[r²SCAN] Cu2CrS4 (space group Imma): largest spin moment within a sphere = 2.54 μB, best other order less best altermagnet = -43 meV per magnetic atom